Simulation summary

Ni₂Hf₃Si₄ (space group C2/m, No. 12) was studied in GGA-PBEsol, where its bulk modulus K equals 176 GPa.
Al substituting for Mn in MnGa4 (space group Im-3m) (1 in 8) was studied in PBEsol+DMFT, where its largest persistent d-electron local moment in the paramagnet equals 0.581 Bohr magnetons and its maximum instantaneous local moment of a d shell equals 2.022 Bohr magnetons.
NiCo₂Fe₅ (space group I4/mmm, No. 139) was studied in AM05, where its density of states N(E) averaged over approximately EF ± 0.4 eV equals 0.913 states/eV per atom, its spin polarisation near the Fermi level equals -56.84 % and its largest single-site spin moment (m_max) equals 2.641 Bohr magnetons.
Within evGW@r²SCAN, Ga₂In₂SeS₃ (space group Fmm2, No. 42) (remark: doubtful) is found to have a computed energy gap of 0.74 eV.